DFT results

We ran DFT-HSE06 on CrLi₂O₃ (Immm, No. 71) and found that its calculated smallest direct gap is 1.18 eV and its theoretical density is 3.91 g cm⁻³. When S₄SiZn₂ (I-42m, No. 121) is calculated with DFT-PBE, the calculated smallest direct gap is 3.00 eV.